Calculated properties

Within LDA, P3PbSbSn2Zn (P1) is found to have a calculated Eg of 0.00 eV.

Within PBEsol, chalcopyrite As2CdSn ((110)-plane biaxial strain: +0.8%) is found to have a lowest ω_opt(Γ) (< 0 if imaginary) of 41.53 1/cm.

Within r2SCAN, AsGeNa (P6_3mc) is found to have an E_f of -0.36 eV/atom.

Within PET-OMat-S (machine-learned potential), TaW3Mo4 (Pmmm) (+1.5% biaxial strain in the (100) plane, other dimensions held) is found to have an elastic strain energy of 13.58 meV atom⁻¹ and a mean biaxial stress (tension positive) of 8.638 GPa.